formula  space group  theory  real part of the dielectric function at 633 nm  absorptive part ε2 of the complex permittivity for 633 nm light
Ag6Au  R-3m  r2SCAN meta-GGA  -18  1.7
Ru2FeSi  Fm-3m  r2SCAN meta-GGA  15  27
La2Ni3AuGa4  P-4m2  r2SCAN meta-GGA  -6.5  16
Ba2AgSb  Amm2  r²SCAN+rVV10  4.8  7.2